compound, system, functional, remark, forward barrier [eV], reverse barrier [eV], reaction energy (final less initial state) [eV]
unbroken Zr-O bond near the interface of monoclinic ZrO2(001) on top of amorphous SiO2, "0.3 Å into the monoclinic ZrO2 from interface 1, total charge 0, reaction: Zr-O + H2 → Zr-H + H-O", RPBE, one path at one site in one model; not checked against measurements, 1.67, 0.57, 1.10